compound & space group & system & theory & remark & result & observed \\
\hline
orthorhombic Sn₂CuAu & Pnnm & - & DFT (PBEsol) & - & volume 20.5 Å³ per atom & - \\
m-ZrO₂ & - & - & DFT (PBE) & doubtful: it includes the strain energy of another functional's geometry & formation energy -3.47 eV per atom & formation enthalpy -258.2 kcal/mol (baddeleyite) \\
monoclinic Na₂PS₃ & C2/m & (110) face, 11.1 Å film & HSE06@PBE & - & electron affinity 1.73 eV & - \\
tetragonal LaGe₂NbO₈ & I4̄m2 & - & DFT (PBEsol) & - & theoretical band gap 2.52 eV & - \\
tetragonal ZnCdTe₂ & I4̄2d & (110) face, 6.7 Å film & PW91 & - & electron affinity 3.63 eV & - \\
Ta₂O₅ & - & film, in (010) orientation,, about 13 Å thick, with Se for the outermost O & DFT (PBE) & - & work function 4.30 eV & - \\
monoclinic SnHfSrBaO₆ & P2/m & - & DFT (LDA) & - & electron effective mass 0.36 electron masses & - \\
orthorhombic TiHfN & Cmmm & (010) face, 3.7 Å film & rev-vdW-DF2 & - & density of states within about 0.2 eV of the Fermi level 0.980 states/eV per atom & - \\